{"compound": "a-Al2O3/a-SiO2 interface with a nearby oxygen vacancy", "system": "3.1 Å from interface 1 in a-SiO2, coordinated by 2 Si", "method": "HISS", "remark": "one site in one model; includes a wider rearrangement of the stack; the same calculation in HSE06 missed its lab check", "(+2/0) charge transition level above the a-Al2O3 VBM [eV]": 2.60}